crystal & symmetry & system & functional & remark & ³¹P A-tensor principal component of least magnitude [MHz] & middle principal phosphorus-31 HFC value by magnitude [MHz] & ³¹P principal hyperfine coupling constant (largest in magnitude) [MHz] \\
\hline
zinc-blende GaP & F-43m & vacancy of P, charge 0, spin 1/2, about Cs symmetry, nucleus: P with 4 Ga at 2.35 to 2.38 Å, 4.57 Å from the atom with the most spin, mean of 2 alike & HSE & this charge is never the stable one; the isotropic part lacks core polarization & 82.5 & 84.2 & 119 \\